DFT results

Q: What does DFT-PBEsol give for zincblende GaN (F$\bar{4}$3m, #216) (+1.6% strain applied along the [110] axis)?
A: The harmonic average of the effective mass of holes over crystal directions is 0.377 m_e, the strain energy is 2.449 meV/atom and the uniaxial tensile stress (negative in compression) is 4.277 GPa.
As measured, unstrained GaN (wurtzite, P63mc) has a hole mass of 0.8 m_e (approximate).